Computed values

At the PBEsol level, CsSrSb (P4/nmm) shows a c33 of 26.78 GPa, a c44 of 4.46 GPa, a Poisson's ratio from the Hill-averaged bulk and shear moduli of 0.301, a polycrystalline longitudinal sound velocity of 2.523 km/s, a S-wave velocity of the polycrystalline material of 1.347 km/s and a Debye temperature derived from elastic moduli of 124.7 K.
According to PBEsol, Y4RuCo (I422, no. 97) has a c33 of 117.8 GPa, a c44 of 2.53 GPa and a Poisson's ratio from the Hill-averaged bulk and shear moduli of 0.418.
At the PBEsol level, HfNbO4 (I-4m2, no. 119) shows a c33 of 159.8 GPa, a c44 of 19.49 GPa, a Poisson's ratio from the Hill-averaged bulk and shear moduli of 0.424, a polycrystalline longitudinal sound velocity of 5.612 km/s, a S-wave velocity of the polycrystalline material of 2.040 km/s and a Debye temperature derived from elastic moduli of 289.7 K.
At the HSE06 level, Ti4RuAg (P4/mmm, no. 123) shows a c33 of 185.3 GPa, a c44 of 87.23 GPa, a Poisson's ratio from the Hill-averaged bulk and shear moduli of 0.259, a polycrystalline longitudinal sound velocity of 6.036 km/s, a S-wave velocity of the polycrystalline material of 3.440 km/s and a Debye temperature derived from elastic moduli of 450.1 K.
At the PBEsol level, Nb2Si (I4/mcm, no. 140) shows a c33 of 297.0 GPa, a c44 of 121.9 GPa, a Poisson's ratio from the Hill-averaged bulk and shear moduli of 0.283, a polycrystalline longitudinal sound velocity of 6.789 km/s, a S-wave velocity of the polycrystalline material of 3.738 km/s and a Debye temperature derived from elastic moduli of 492.6 K.
According to PBEsol, Y3FeNi2 (P4/mmm, no. 123) has a c33 of 162.0 GPa, a c44 of 34.51 GPa, a Poisson's ratio from the Hill-averaged bulk and shear moduli of 0.311, a polycrystalline longitudinal sound velocity of 4.749 km/s, a S-wave velocity of the polycrystalline material of 2.487 km/s and a Debye temperature derived from elastic moduli of 315.0 K.
At the PBEsol level, SiTe2 (silicon ditelluride) (I-42d, no. 122) shows a c33 of 26.64 GPa, a c44 of 20.92 GPa, a Poisson's ratio from the Hill-averaged bulk and shear moduli of 0.262, a polycrystalline longitudinal sound velocity of 2.485 km/s, a S-wave velocity of the polycrystalline material of 1.411 km/s and a Debye temperature derived from elastic moduli of 146.9 K.
At the PBEsol level, YZr2Al (P4/mmm, no. 123) shows a c33 of 123.3 GPa, a c44 of 57.85 GPa, an orientationally averaged unscreened plasma frequency of 2.640 eV, a ħω_p,ab of 2.319 eV, a free-carrier plasma energy in the c direction of 3.187 eV and a direction-averaged ρλ of 28.66 10⁻¹⁶ Ω m².
At the PBEsol level, V6Sn2O (P-3m1) shows a c33 of 349.4 GPa, a c44 of 85.41 GPa, a Poisson's ratio from the Hill-averaged bulk and shear moduli of 0.333, a polycrystalline longitudinal sound velocity of 5.865 km/s, a S-wave velocity of the polycrystalline material of 2.936 km/s and a Debye temperature derived from elastic moduli of 409.8 K.
At the r2SCAN level, Ba2RuZnN (P4/mmm, no. 123) shows a c33 of 270.1 GPa, a c44 of 20.47 GPa, a Poisson's ratio from the Hill-averaged bulk and shear moduli of 0.286, a polycrystalline longitudinal sound velocity of 4.069 km/s, a S-wave velocity of the polycrystalline material of 2.228 km/s and a Debye temperature derived from elastic moduli of 252.2 K.
At the BEEF-vdW level, Pt2S3Te (P3m1) (remark: doubtful: it relaxed to a cell whose proportions differ from the given one's by over 8%) shows a c33 of 3.70 GPa, a c44 of 4.49 GPa and a Poisson's ratio from the Hill-averaged bulk and shear moduli of 0.215.
According to HSE06, Sc3N2 (P-3m1, no. 164) has a c33 of 249.4 GPa, a c44 of 52.08 GPa, a Poisson's ratio from the Hill-averaged bulk and shear moduli of 0.236, a polycrystalline longitudinal sound velocity of 8.013 km/s, a S-wave velocity of the polycrystalline material of 4.710 km/s and a Debye temperature derived from elastic moduli of 644.1 K.
According to PBEsol, KMg2BO3Cl2 (R32) has a c33 of 25.70 GPa, a c44 of 6.65 GPa, a largest normal-mode wavenumber at the simulation cell's Brillouin-zone center of 1262 cm-1, a Poisson's ratio from the Hill-averaged bulk and shear moduli of 0.300, a polycrystalline longitudinal sound velocity of 5.076 km/s and a S-wave velocity of the polycrystalline material of 2.714 km/s.
At the PBEsol level, Ag4In (I4/m) shows a c33 of 121.0 GPa, a c44 of 45.82 GPa, a Poisson's ratio from the Hill-averaged bulk and shear moduli of 0.400, a polycrystalline longitudinal sound velocity of 3.645 km/s, a S-wave velocity of the polycrystalline material of 1.486 km/s and a Debye temperature derived from elastic moduli of 192.8 K.
At the PBEsol level, CuZn2AlTe4 (I-42m, no. 121) shows a c33 of 75.11 GPa, a c44 of 33.48 GPa, a Poisson's ratio from the Hill-averaged bulk and shear moduli of 0.299, a polycrystalline longitudinal sound velocity of 3.961 km/s, a S-wave velocity of the polycrystalline material of 2.119 km/s and a Debye temperature derived from elastic moduli of 233.8 K.
At the PBEsol level, Sc2HfWO (P4/mmm, no. 123) shows a c33 of 225.8 GPa, a c44 of 101.4 GPa, a Poisson's ratio from the Hill-averaged bulk and shear moduli of 0.287, a polycrystalline longitudinal sound velocity of 5.122 km/s, a S-wave velocity of the polycrystalline material of 2.800 km/s and a Debye temperature derived from elastic moduli of 367.9 K.
According to PBEsol, NbPt4 (I4/m, no. 87) has a c33 of 387.7 GPa, a c44 of 136.7 GPa, a Poisson's ratio from the Hill-averaged bulk and shear moduli of 0.332, a polycrystalline longitudinal sound velocity of 4.714 km/s, a S-wave velocity of the polycrystalline material of 2.362 km/s and a Debye temperature derived from elastic moduli of 317.4 K.
At the PBEsol level, HfCuAl (P4/nmm, no. 129) shows a c33 of 197.1 GPa, a c44 of 32.46 GPa, an orientationally averaged unscreened plasma frequency of 4.412 eV, a ħω_p,ab of 4.849 eV, a free-carrier plasma energy in the c direction of 3.374 eV and a direction-averaged ρλ of 12.34 10⁻¹⁶ Ω m².
At the PBEsol level, La2Rh3Ge (R-3m, no. 166) shows a c33 of 264.4 GPa, a c44 of 13.35 GPa and a Poisson's ratio from the Hill-averaged bulk and shear moduli of 0.376.
According to PBEsol, Pt3B2 (R-3c, no. 167) has a c33 of 280.3 GPa, a c44 of 143.2 GPa, a Poisson's ratio from the Hill-averaged bulk and shear moduli of 0.349, a polycrystalline longitudinal sound velocity of 4.837 km/s, a S-wave velocity of the polycrystalline material of 2.332 km/s and a Debye temperature derived from elastic moduli of 340.3 K.
At the HSE06 level, Sc3Pt2Ga (P4/mmm, no. 123) shows a c33 of 190.4 GPa, a c44 of 67.59 GPa, a Poisson's ratio from the Hill-averaged bulk and shear moduli of 0.311, a polycrystalline longitudinal sound velocity of 4.598 km/s, a S-wave velocity of the polycrystalline material of 2.409 km/s and a Debye temperature derived from elastic moduli of 305.7 K.
Experimentally, CdSe (P63mc) has a Poisson's ratio of 0.37. At the PBEsol level, CdSe (cadmium selenide) (P42/mnm, no. 136) shows a c33 of 82.13 GPa, a c44 of 11.14 GPa and a Poisson's ratio from the Hill-averaged bulk and shear moduli of 0.423.
At the PBEsol level, VNi2Si3 (P-4m2, no. 115) shows a c33 of 269.5 GPa, a c44 of 66.17 GPa, a Poisson's ratio from the Hill-averaged bulk and shear moduli of 0.318, a polycrystalline longitudinal sound velocity of 7.071 km/s, a S-wave velocity of the polycrystalline material of 3.651 km/s and a Debye temperature derived from elastic moduli of 515.7 K.
At the PBEsol level, Ti2Mo2Ru (I4/mmm, no. 139) shows a c33 of 391.8 GPa, a c44 of 90.68 GPa, a Poisson's ratio from the Hill-averaged bulk and shear moduli of 0.289, a polycrystalline longitudinal sound velocity of 6.497 km/s, a S-wave velocity of the polycrystalline material of 3.541 km/s and a Debye temperature derived from elastic moduli of 478.6 K.